DFT results

Compound; Case; Functional; Remark; Result
amorphous In2O3; "In atom (bonded to 5 O; 3.03 Å from the defect) at an O vacancy (charge +2; the missing O was bonded to 3 In; nearest metals In at 2.3 Å, In at 2.3 Å, In at 2.6 Å, In at 3.0 Å and In at 3.5 Å)"; r²SCAN; "such values missed their lab check, which had only other elements; a learned potential made the glass; includes a lasting rearrangement of the glass"; "¹¹⁵In quadrupolar coupling constant C_Q 200 MHz; EFG asymmetry parameter η 0.09"
a-In–Ga–Zn–O with cation ratio In:Ga:Zn = 4:1:1; "In atom (bonded to 4 O; to 5 O without the defect; 2.47 Å from the defect) at an O vacancy (charge 0; the missing O was bonded to 4 In; nearest metals In at 2.0 Å, In at 2.1 Å, In at 2.5 Å, In at 2.7 Å and Ga at 3.4 Å)"; LAK on r2SCAN geometries; "such values missed their lab check, which had only other elements; a learned potential made the glass"; ¹¹⁵In quadrupolar coupling constant C_Q -260 MHz